Calculated properties

CaIr$_2$Al$_3$ (No. 63) by r2SCAN meta-GGA => mean Bader charge on calcium atoms 1.40 e, mean Bader charge on iridium atoms -3.27 e, mean Bader charge on aluminum atoms 1.71 e
Y$_3$SnN (No. 221) by r2SCAN meta-GGA => reflectivity at 450 nm 40 %, reflectivity at 550 nm 24 %, reflectivity at 633 nm 42 %, reflectivity at 650 nm 44 %
Ho$_6$Co$_2$Ga (No. 71) by r2SCAN meta-GGA => first-neighbor distance r(Co–Co) 2.18 angstrom, minimum Ho–Co interatomic distance 2.74 angstrom, minimum Ho–Ga interatomic distance 2.96 angstrom
Ni$_6$Cu$_2$N (No. 225) by r2SCAN meta-GGA => average Bader volume per Ni atom 10.4 Å3, average Bader volume per Cu atom 11.2 Å3, average Bader volume per N atom 7.2 Å3